Calculated properties

| compound | case | method | remark | result |
|---|---|---|---|---|
| a free-standing (101) film of 5 cation layers cut from tetragonal (P42/nmc) Hf0.5Zr0.5O2 | indexed on a 3.6 × 3.6 × 5.2 Å cell, Hf and Zr in alternate planes, at -1.5% biaxial strain, bare | r²SCAN+rVV10 | not checked against measurements | average Bader charge per cation in cation layer 1 from the P+ surface 2.67 e; average Bader charge per cation in cation layer 2 from the P+ surface 2.69 e; average Bader charge per cation in cation layer 3 from the P+ surface 2.69 e; average Bader charge per cation in cation layer 4 from the P+ surface 2.69 e; average Bader charge per cation in cation layer 5 from the P+ surface 2.67 e |
| free-standing (112) slab of tetragonal (P42/nmc) ZrO$_{2}$ with 8 cation layers | indexed with a = 3.6 Å, b = 3.6 Å, c = 5.2 Å, coverage of 5 H$_{2}$O per 37 Å² on each surface | r²SCAN+rVV10 | not checked against measurements; it may have no barrier to the lower form; only metastable | ⟨q$_{Bader}$⟩ of cations in cation layer 1 (surface layer = 1, average of both faces) 2.71 e; ⟨q$_{Bader}$⟩ of cations in cation layer 2 (surface layer = 1, average of both faces) 2.68 e; ⟨q$_{Bader}$⟩ of cations in cation layer 3 (surface layer = 1, average of both faces) 2.68 e; ⟨q$_{Bader}$⟩ of cations in cation layer 4 (surface layer = 1, average of both faces) 2.68 e |
| freestanding HfO$_{2}$ membrane with (201) faces and 12 cation layers, derived from the antipolar orthorhombic Pbca polymorph | indexed with a = 10.0 Å, b = 5.2 Å, c = 5.0 Å, no adsorbates | r²SCAN+rVV10 | not checked against measurements | ⟨q$_{Bader}$⟩ of cations in cation layer 1 (surface layer = 1, average of both faces) 2.58 e; ⟨q$_{Bader}$⟩ of cations in cation layer 2 (surface layer = 1, average of both faces) 2.65 e; ⟨q$_{Bader}$⟩ of cations in cation layer 3 (surface layer = 1, average of both faces) 2.66 e; ⟨q$_{Bader}$⟩ of cations in cation layer 4 (surface layer = 1, average of both faces) 2.66 e; ⟨q$_{Bader}$⟩ of cations in cation layer 5 (surface layer = 1, average of both faces) 2.66 e; ⟨q$_{Bader}$⟩ of cations in cation layer 6 (surface layer = 1, average of both faces) 2.66 e |